DFT results

r2SCAN meta-GGA run on zirconium platinum silicide ZrPtSi2 (space group Cmcm, orthorhombic) finished: density of states at the Fermi level with spin-orbit coupling = 0.15 per eV per atom, atomization energy per atom with SOC = 5.89 eV/atom
r2SCAN meta-GGA run on intermetallic La2ScPt3Sn4 (space group P-4m2, tetragonal) finished: density of states at the Fermi level with spin-orbit coupling = 0.39 per eV per atom
r2SCAN meta-GGA run on zirconium tantalum iron boride Zr2TaFe5B2 (space group P4/mbm, tetragonal) finished: density of states at the Fermi level with spin-orbit coupling = 0.38 per eV per atom, atomization energy per atom with SOC = 5.65 eV/atom
r2SCAN meta-GGA run on intermetallic Ba2Mg3GaSn4 (space group P-4m2, tetragonal) finished: density of states at the Fermi level with spin-orbit coupling = 0.23 per eV per atom